At the DFT-r2SCAN level, rhombohedral MnFe₃Si₄ (R3) shows a heat of formation of -0.28 eV atom⁻¹.
According to DFT-r2SCAN, tetragonal CaZrIr₄Al₃ (P4/mmm) has a heat of formation of -0.81 eV atom⁻¹.
According to DFT-HSE06, orthorhombic Sn₁₃O₂₄(SO₄)₂ (Cmmm) has a heat of formation of -1.55 eV atom⁻¹.
According to DFT-HSE06, trigonal Ba₂CaTi₃O₉ (P3m1) has a heat of formation of -3.21 eV atom⁻¹.
According to DFT-r2SCAN, orthorhombic Pd₅Au₂Hg₂Sb (Cmmm) has a heat of formation of -0.22 eV atom⁻¹.
According to DFT-r2SCAN, Mn5Bi (P4/nmm) has a heat of formation of 0.08 eV atom⁻¹.
At the DFT-r2SCAN level, orthorhombic Zr₄V₄Ge₃Si (Cmcm) shows a heat of formation of -0.77 eV atom⁻¹.
According to r2SCAN+D4, monoclinic BiCu₂SbS₄ (P2₁/m) has a heat of formation of -0.34 eV atom⁻¹.
In the lab, MgWO4 (P2/c) shows a formation enthalpy of -345.2 kcal/mol (298 K). At the DFT-HSE06 level, MgWO4 (P-43m) shows a heat of formation of -2.33 eV atom⁻¹.
According to DFT-PBEsol, tetragonal RbIn₃₁ (I4/mmm) has a heat of formation of 0.01 eV atom⁻¹.
At the DFT-r2SCAN level, Hf2Nb3AlGeSi2 (Pnma) shows a heat of formation of -0.71 eV atom⁻¹.
At the DFT-r2SCAN level, tetragonal ordered Ga₀.₂₅Al₀.₇₅N (I4̄2m) shows a heat of formation of -1.37 eV atom⁻¹.